Simulation summary

Q: What does PBEsol+DMFT give for TaTiMoPt (I4/mmm)?
A: The long-time d-shell moment in the paramagnet (maximum over sites) is 0.086 Bohr magnetons, the largest equal-time local magnetic moment of any d shell is 1.692 Bohr magnetons and the effective mass enhancement is 1.069.

Q: What does PBEsol+DMFT give for L12 Ni₃Al?
A: The long-time d-shell moment in the paramagnet (maximum over sites) is 0.148 Bohr magnetons and the largest equal-time local magnetic moment of any d shell is 0.999 Bohr magnetons.

Task: estimate the PBEsol+DMFT result for a neutral O interstitial in MnO2 (Pnnm) (24-atom cell).
Answer: long-time d-shell moment in the paramagnet (maximum over sites) 2.893 Bohr magnetons and largest equal-time local magnetic moment of any d shell 3.095 Bohr magnetons

Q: What does PBEsol+DMFT give for a (110)-oriented FePt₂Au surface (P4/mmm) (5.9 Å slab)?
A: The long-time d-shell moment in the paramagnet (maximum over sites) is 2.973 Bohr magnetons and the largest equal-time local magnetic moment of any d shell is 3.103 Bohr magnetons.

Task: estimate the PBEsol+DMFT result for a (100)-oriented MgMnSi surface (P4/nmm) (9.5 Å slab).
Answer: long-time d-shell moment in the paramagnet (maximum over sites) 2.823 Bohr magnetons and largest equal-time local magnetic moment of any d shell 3.115 Bohr magnetons

Task: estimate the PBEsol+DMFT result for Zr₂Nb (P4/nmm).
Answer: long-time d-shell moment in the paramagnet (maximum over sites) 0.127 Bohr magnetons and largest equal-time local magnetic moment of any d shell 1.750 Bohr magnetons

Q: What does PBEsol+DMFT give for Y₂Ni₂Sn (P2/m)?
A: The long-time d-shell moment in the paramagnet (maximum over sites) is 0.051 Bohr magnetons, the largest equal-time local magnetic moment of any d shell is 0.994 Bohr magnetons and the effective mass enhancement is 1.157.

Q: What does PBEsol+DMFT give for O substituting for S in CoAsS (Pmn21) (1 in 8)?
A: The long-time d-shell moment in the paramagnet (maximum over sites) is 0.053 Bohr magnetons and the largest equal-time local magnetic moment of any d shell is 1.346 Bohr magnetons.

Q: What does PBEsol+DMFT give for FeOs₃In₁₂ (Amm2)?
A: The long-time d-shell moment in the paramagnet (maximum over sites) is 0.126 Bohr magnetons and the largest equal-time local magnetic moment of any d shell is 1.773 Bohr magnetons.

Task: estimate the PBEsol+DMFT result for a neutral Mn vacancy in MnIr4Ga3 (I4/mmm) (32-atom cell).
Answer: long-time d-shell moment in the paramagnet (maximum over sites) 3.832 Bohr magnetons and largest equal-time local magnetic moment of any d shell 3.959 Bohr magnetons

Task: estimate the PBEsol+DMFT result for Mn2Pd3 (I4/mmm) (remark: not the ground state).
Answer: long-time d-shell moment in the paramagnet (maximum over sites) 4.034 Bohr magnetons and largest equal-time local magnetic moment of any d shell 4.112 Bohr magnetons

Q: What does PBEsol+DMFT give for a 2D sheet of Ta₂CrS₆ (C2/m) (2-layer stack)?
A: The long-time d-shell moment in the paramagnet (maximum over sites) is 2.725 Bohr magnetons and the largest equal-time local magnetic moment of any d shell is 3.048 Bohr magnetons.

Task: estimate the PBEsol+DMFT result for AgCu₃Ni₂Sn₂ (R3̄m).
Answer: long-time d-shell moment in the paramagnet (maximum over sites) 0.039 Bohr magnetons, largest equal-time local magnetic moment of any d shell 0.914 Bohr magnetons and effective mass enhancement 1.154

Q: What does PBEsol+DMFT give for Cu-site Li (Li_Cu) (site 2 of 5) in NiAg₂Cu₅ (R3m) (20% Li doping)?
A: The long-time d-shell moment in the paramagnet (maximum over sites) is 0.302 Bohr magnetons and the largest equal-time local magnetic moment of any d shell is 0.999 Bohr magnetons.

Q: What does PBEsol+DMFT give for B20 NiSi?
A: The long-time d-shell moment in the paramagnet (maximum over sites) is 0.042 Bohr magnetons, the largest equal-time local magnetic moment of any d shell is 0.963 Bohr magnetons and the effective mass enhancement is 1.115.

Task: estimate the PBEsol+DMFT result for hexagonal Mn₃Ga (remark: not the ground state).
Answer: long-time d-shell moment in the paramagnet (maximum over sites) 3.275 Bohr magnetons and largest equal-time local magnetic moment of any d shell 3.502 Bohr magnetons